First-principles data

(110) ordered Hf<sub>0.5</sub>Ti<sub>0.5</sub>Te<sub>2</sub> surface (Imma), d<sub>slab</sub> = 5.5 Å; DFT (PBEsol); surface energy: 0.42 J/m2
cesium copper tribromide (CsCuBr<sub>3</sub>) (I4/mmm), neutral vacancy on the Br sublattice (VBr) (site 1 of 2), supercell of 30 atoms; r2SCAN+D4; largest spin moment on one atom: 0.290 μB
S2 Sc6 Se3 Si1 (C2/m), Bi substituting for Sc (BiSc) (site 2 of 2), on 1 of 18 sublattice sites; r2SCAN meta-GGA; density of states within about 0.4 eV of the Fermi level: 0.435 states/eV per atom
Ca1 Hf1 Ir1 (P4/nmm); TM (remark: doubtful: it includes the strain energy of another functional's geometry); formation energy: -0.47 eV/atom
Ga3 Rh1 Si2 Y3 (P31m), neutral Ga-on-Y antisite defect (GaY), supercell size: 27 atoms, reference: pure elements; r2SCAN meta-GGA; formation energy: 2.69 eV
Ge1 Ni1 Pt5 Si2 (C2), neutral Pt-on-Ge antisite defect (PtGe), supercell of 36 atoms; HSE06 hybrid DFT; density of states within about 0.4 eV of the Fermi level: 0.266 states/eV per atom
Ba1 La3, (11-20)-oriented film, thickness of about 11 Å, with substitution of the outermost Ba by Sr; HSE12s; density of states within about 0.2 eV of the Fermi level: 1.369 states/eV per atom
ordered Si<sub>0.5</sub>Ge<sub>0.125</sub>Sn<sub>0.375</sub> (Cmm2), neutral vacancy on the Sn sublattice (VSn) (next to 2 Si and 2 Sn), supercell size: 32 atoms, reference: pure elements; PET-OMat-S (machine-learned potential); formation energy: 1.69 eV
Ti4Co7Ge3Si3 (R3m), Au substituting for Co (12-fold site), 1 in 14; PET-OMat-S (machine-learned potential); substitution energy: 1.40 eV
(001) Co1 Cu8 surface (I4/mmm), d<sub>slab</sub> = 3.6 Å; r2SCAN+rVV10; calculated band gap: 0.00 eV
Ag1 Br4 Cl1 Pb2 (C2/m); r2SCAN meta-GGA; hole mass (harmonic mean over directions): 1.116 m_e; shear modulus (Hill average): 11.88 GPa; Young's modulus (Hill average): 31.81 GPa; Poisson's ratio (Hill average): 0.339; longitudinal speed of sound in a polycrystal: 2.753 km/s
Al1 C2 W1 (P3m1), neutral C-on-Al antisite defect (CAl), supercell size: 36 atoms, reference: pure elements; MS2 (remark: doubtful: it includes the strain energy of another functional's geometry); formation energy: 3.60 eV
WTiC2 (P31m), Mn substituting for Ti (3-fold site), 1 in 9; DFT-LDA (remark: doubtful: it includes the strain energy of another functional's geometry); substitution energy: 0.98 eV
reidite (zirconium silicate) (I4<sub>1</sub>/a), Sn substituting for Zr (SnZr), on 1 of 8 sublattice sites; MACE-MPA-0 (machine-learned potential); substitution energy: 6.23 eV
(110) Pd1 Sc2 Zr1 surface (P4/mmm), d<sub>slab</sub> = 11.6 Å; TM; density of states within about 0.2 eV of the Fermi level: 1.183 states/eV per atom
CoPt2 (I41/amd), (110) surface, 5.4 Å film; r2SCAN meta-GGA; work function: 5.07 eV
Pt4Ag (R-3m), (10-11) surface, 7.2 Å film; DFT (PBEsol); work function: 5.53 eV
(10-10) Co2 Fe7 surface (P-3m1), d<sub>slab</sub> = 3.4 Å; DFT (PBEsol); surface energy: 2.94 J/m2
laitakarite (Bi<sub>4</sub>Se<sub>3</sub>), C substituting for Se (CSe) (3-fold site), on 1 of 12 sublattice sites; DFT-LDA (remark: doubtful: it includes the strain energy of another functional's geometry); substitution energy: 4.85 eV
Cs3AuO (P63/mmc), neutral O vacancy, 30-atom cell; HSE06 hybrid DFT; calculated widest gap near the Fermi level: 1.640 eV; net spin moment of the cell: 2 μB; largest spin moment on one atom: 0.023 μB
Al3 Ba5 Ga2 Sn1 (P-6m2), neutral vacancy on the Sn sublattice (VSn), supercell size: 44 atoms, reference: pure elements; DFT (PBEsol); formation energy: 2.02 eV
Au1 Rb1 S2 (P4/mbm); r2SCAN meta-GGA; volume: 26.8 Å³/atom
ordered Mg<sub>0.25</sub>Hg<sub>0.25</sub>Zn<sub>0.5</sub>S (I-42m), P substituting for S (PS), on 1 of 16 sublattice sites; DFT (PBEsol); substitution energy: 2.28 eV
Lu2NbVO8 (C2); DFT (PBEsol); volume: 11.5 Å³/atom
SrZnBiF (P4/nmm); r2SCAN meta-GGA (remark: doubtful: the gap is so narrow that the bands may be crossed or inverted); calculated band gap: 0.10 eV
Au4 Bi1 In7 (P-43m); vdW-DF2; density of states within about 0.4 eV of the Fermi level: 0.341 states/eV per atom
D024 TiPt<sub>3</sub> (P6<sub>3</sub>/mmc), Na substituting for Ti (NaTi) (site 2 of 2), on 1 of 8 sublattice sites; PET-OMat-S (machine-learned potential); substitution energy: 2.52 eV
magnesium orthovanadate (Mg<sub>3</sub>V<sub>2</sub>O<sub>8</sub>) (Cmce), Cu substituting for vanadium (Cu<sub>V</sub>), on 1 of 4 sublattice sites; HSE06 hybrid DFT; lattice constant a: 6.078 Å; lattice constant b: 11.50 Å; lattice constant c: 8.401 Å; mean distance from the doped site to its 4 nearest neighbours: 1.868 Å; change in volume per atom: 2.659 %
Zr4MoIr3 (I4/mmm), Ru substituting for Ir (site 2 of 2), 1 in 12; DFT (PBEsol); density of states within about 0.4 eV of the Fermi level: 0.476 states/eV per atom
Sc4FeGa, (010) film, about 12 Å thick (on the ordered crystal's own axes); HSE06 hybrid DFT; calculated band gap: 0.00 eV
Mg3Y3Zn2Al (P-62m), (10-10) surface, 19.7 Å film; r2SCAN meta-GGA; work function: 3.19 eV
(010) N6 Ta1 Ti2 Zr3 surface (C2/m), d<sub>slab</sub> = 9.4 Å; r2SCAN meta-GGA; surface energy: 2.55 J/m2